DFT results

## Ni8Th3Y [Fmmm]
r2SCAN results
ρ_calc: 9.73 g/cm^3
energy above the lowest-energy combination of other phases: 35 meV per atom
cohesion energy: 5.29 eV per atom
electronic density of states at the Fermi level N(EF): 1.03 per eV per atom

## Re3Se4Cl [P-1]
r2SCAN+rVV10 results
average volume per atom: 22.2 Å³ per atom